Computed values

oxidation of the Si–Ge bond in the SiGe cluster model SiH2(OH)-Ge(SiH3)3 by HO2⁻ in water, 3 extra explicit H2O, [etchant] = 1 M, multistep oxidation pathway by ωB97M-V/SMD//B3LYP-D4 (remark: this method missed its lab check; the change with temperature is unreliable; ωB97M-V's barriers for Ge and SiGe are far above those from measured etch rates) => Gibbs energy barrier at 80 °C (largest rise from the reactants or any minimum reached first) 31.6 kJ/mol, log10 of the Eyring rate per bond in s⁻¹ (80 °C, 1 mol/L of etchant) 8.2
Si(OSiH3)2(OCH3)–OSiH3 + H3O⁺(aq) (Si–O acid hydrolysis, SiO2 cluster model), 1 M etchant, 3 more waters treated explicitly, associative channel by ωB97M-V/SMD//B3LYP-D4 (remark: this method missed its lab check; the change with temperature is unreliable; probably too high, as the hydronium must stay beside the bond) => Gibbs energy barrier at 80 °C (largest rise from the reactants or any minimum reached first) 100.4 kJ/mol, log10 of the Eyring rate per bond in s⁻¹ (80 °C, 1 mol/L of etchant) -2.0, Gibbs energy barrier at 160 °C (largest rise from the reactants or any minimum reached first) 117.0 kJ/mol, log10 of the Eyring rate per bond in s⁻¹ (160 °C, 1 mol/L of etchant) -1.1
cleavage of the Si–C bond in Si(CH3)3-CH3, a molecular model of low-k organosilicate glass, by the OH⁻ ion in water, 3 extra explicit H2O, [etchant] = 1 M, direct route, no adduct by ωB97M-V/SMD//B3LYP-D4 (remark: this method missed its lab check; the change with temperature is unreliable; B3LYP-D4 and ωB97M-V disagree, so the saddle may be misplaced) => Gibbs energy barrier at 80 °C (largest rise from the reactants or any minimum reached first) 181.8 kJ/mol, log10 of the Eyring rate per bond in s⁻¹ (80 °C, 1 mol/L of etchant) -14.0
reaction of the OH⁻ ion with Si(GeH3)2F-H (a cluster model of SiGe) in water that breaks the Si-H bond, 1 M etchant, 3 more waters treated explicitly, associative channel by ωB97M-V/SMD//B3LYP-D4 (remark: this method missed its lab check; the change with temperature is unreliable) => Gibbs energy barrier at 80 °C (largest rise from the reactants or any minimum reached first) 63.4 kJ/mol, log10 of the Eyring rate per bond in s⁻¹ (80 °C, 1 mol/L of etchant) 3.5
reaction of the OH⁻ ion with Si(GeH3)(SiH3)2-H (a cluster model of SiGe) in water that breaks the Si-H bond, 1 M etchant, 3 more waters treated explicitly, associative channel by ωB97M-V/SMD//B3LYP-D4 (remark: this method missed its lab check; the change with temperature is unreliable) => Gibbs energy barrier at 80 °C (largest rise from the reactants or any minimum reached first) 88.2 kJ/mol, log10 of the Eyring rate per bond in s⁻¹ (80 °C, 1 mol/L of etchant) -0.2
aqueous cleavage of the Si-Si bond of Si(OSiH3)3-SiH3 (a cluster model of silicon under its native oxide) by F⁻, 1 M etchant, 3 more waters treated explicitly, associative channel by ωB97M-V/SMD//B3LYP-D4 (remark: this method missed its lab check; the change with temperature is unreliable) => Gibbs energy barrier at 80 °C (largest rise from the reactants or any minimum reached first) 75.9 kJ/mol, log10 of the Eyring rate per bond in s⁻¹ (80 °C, 1 mol/L of etchant) 1.6
the aqueous cleavage of the Si-H bond of Si(SiH3)3-H (a cluster model of silicon) by F⁻, 3 further explicit waters, etchant at 1 mol/L, direct path with no adduct by ωB97M-V/SMD//B3LYP-D4 (remark: this method missed its lab check; the change with temperature is unreliable) => Gibbs energy barrier at 80 °C (largest rise from the reactants or any minimum reached first) 138.8 kJ/mol, log10 of the Eyring rate per bond in s⁻¹ (80 °C, 1 mol/L of etchant) -7.7
Si–C bond cleavage in the SiC or SiCO cluster model Si(CH2SiH3)2(OH)-CH2SiH3 by HF2⁻ in aqueous solution, 1 M etchant, 3 more waters treated explicitly, associative channel by ωB97M-V/SMD//B3LYP-D4 (remark: this method missed its lab check; the change with temperature is unreliable) => Gibbs energy barrier at 80 °C (largest rise from the reactants or any minimum reached first) 164.9 kJ/mol, log10 of the Eyring rate per bond in s⁻¹ (80 °C, 1 mol/L of etchant) -11.5